Task: estimate the DFT-r2SCAN result for intermetallic ScMo2 (P6_3/mmc, No. 194).
Answer: logarithmic mean energy of the phonons that couple in r2SCAN 15.2 meV, London penetration depth without defects in r2SCAN 54 nm, coherence length without defects 60 nm, spread of the superconducting gap over the Fermi surface in r2SCAN 43 % and product of λ and the phonons' mean square energy in r2SCAN 226 meV²